DFT results

1. NbCo2Zn [Fm-3m], -1.2% biaxial strain in the (001) plane: GGA-PBEsol net moment 0.22 μB/atom